a-Co–B–C (75 at.% Co, 19 at.% B and 6 at.% C) was studied in r2SCAN (remark: a learned potential made the glass), where its specific heat capacity in the harmonic approximation at 100 K equals 0.223 J/(g K), its specific heat capacity in the harmonic approximation at 150 K equals 0.319 J/(g K), its specific heat capacity in the harmonic approximation at 200 K equals 0.380 J/(g K), its specific heat capacity in the harmonic approximation at 250 K equals 0.420 J/(g K), its specific heat capacity in the harmonic approximation at 300 K equals 0.447 J/(g K) and its specific heat capacity in the harmonic approximation at 400 K equals 0.479 J/(g K).
non-crystalline HfTaOx (Hf:Ta = 76:24) was studied in r²SCAN with HSE06's shift (remark: a learned potential made the glass), where its computed Tauc optical gap equals 5.006 eV and its optical constant n at 633 nm equals 2.113.